Simulation summary

Compound & Symmetry & Case & Method & Remark & Result & lab value \\
\hline
TaWCo6 & I4mm & - & r²SCAN & - & reflectance (589 nm) 63.13 %; n(589 nm) 5.036; extinction coefficient at 589 nm 4.266; n(193 nm) 1.091; extinction coefficient at 193 nm 2.495 & - \\
intermetallic Ru$_3$CoAl$_4$ & #65 & - & r2SCAN-L & - & calculated electronic band gap 0.00 eV & - \\
Cs2Li4ReO6 & P-3m1 & - & PET-OMat-S (machine-learned potential) & - & volume per atom 13.7 Å³/atom & - \\
C$_2$Hf$_2$NTa & #44 & - & AM05 & - & average DOS within approximately ±0.2 eV of the Fermi level 0.272 states/eV per atom & - \\
platinum nitride (PtN$_2$) & #205 & under biaxial strain of -0.5% in the (111) plane & HSE06 & - & average electron effective mass 0.67 m0 & - \\
intermetallic Pd$_4$Ag$_2$ZnGa & #123 & constrained to the Pd$_4$Ag$_2$ZnHg lattice & rMS-RPBEl & - & average DOS within approximately ±0.2 eV of the Fermi level 0.289 states/eV per atom & - \\
intermetallic Ag$_2$Al & #63 & - & OFR2 & - & volume per atom 16.1 Å³/atom & - \\
intermetallic MnNi$_3$ & #194 & - & r2SCAN+SOC & - & average DOS within approximately ±0.2 eV of the Fermi level 0.719 states/eV per atom; largest local magnetic moment (spin contribution) 3.563 μ_B; largest magnitude of the atomic orbital moment μ$_L$ 0.035 μ_B & MnNi3 (Pm-3m): ordered moment 3.18 μB (for Mn, ordered alloy, average Mn moment) \\
intermetallic Ni$_7$AuSn$_8$ & #164 & - & r²SCAN & - & bulk modulus 121 GPa & - \\
HfMg$_4$O$_8$Si & #156 & - & r²SCAN & - & ΔH$_f$ -3.08 eV per atom & - \\
intermetallic Rh$_5$Cu$_2$ & #71 & - & PET-OMat-S (machine-learned potential) & - & volume per atom 13.5 Å³/atom & - \\
C$_{14}$H$_{10}$N$_4$O$_4$ & #2 & at p = 1 GPa & r2SCAN+D3(BJ) & - & calculated E$_g$^dir 2.811 eV & - \\
hafnium titanium tantalum silicide (HfTiTa$_2$Si$_4$) & #47 & constrained to the HfTiV$_2$Si$_4$ lattice & r2SCAN+SOC & - & average DOS within approximately ±0.2 eV of the Fermi level 0.441 states/eV per atom & - \\
USi3 & Pm-3m & +1.5% biaxial strain in the (001) plane, other dimensions held & HSE06 & without LO-TO splitting & top zone-centre optical mode 305 cm⁻¹ & - \\
Pb3O4 & Pbam & at 9 GPa & HISS & - & average electron effective mass 0.48 m0 & - \\
PtS$_3$SeV & #156 & magnetic moments reversed on every other (10$\bar{1}$0) plane & HSE06+D3(BJ) & - & calculated electronic band gap 0.00 eV & - \\
Ag3PO4 & I-42m & - & HSE06 & - & calculated E$_g$^dir 2.375 eV & - \\
C$_{10}$F$_{22}$ & #2 & - & HSE06+D3(BJ) & doubtful & orientationally averaged effective hole mass (harmonic average) 6.409 m0 & - \\
O$_2$Pu$_2$Se & #164 & - & PBEsol & - & lowest optical phonon frequency at Γ (imaginary shown as negative) 80.61 cm⁻¹ & - \\
Zn3Se2Te & I-4m2 & +3% uniaxial strain along [100] & LAK & - & orientationally averaged effective hole mass (harmonic average) 0.298 m0; 50th-percentile optical transition energy 5.493 eV; strain energy per atom 5.814 meV per atom; uniaxial stress (tension positive) 2.239 GPa & - \\
intermetallic AgCu$_4$CoSn$_2$ & #25 & under biaxial strain of +2% in the (010) plane & r²SCAN & - & first-shell Sn bond distance (max.) 3.117 angstrom; lattice strain Δd/d$_0$ of the (010) planes -2.074 % & - \\
Ruddlesden–Popper O$_7$Sr$_3$Ti$_2$ & #139 & (100)-plane biaxial strain: +1.5%, cell clamped out of plane & r²SCAN & - & strain energy per atom 5.948 meV per atom; mean biaxial stress (tension positive) 5.062 GPa & - \\
intermetallic CoNiFe$_6$ & #65 & [010]–[100] shear strain: +6.75% & PET-OMat-S (machine-learned potential) & - & strain energy per atom 19.03 meV per atom; σ$_{shear}$ 7.986 GPa & - \\
hafnium gallium boride (HfGaB$_4$) & #71 & constrained to the AlGaB$_4$ lattice & MS2 & - & calculated electronic band gap 0.00 eV & - \\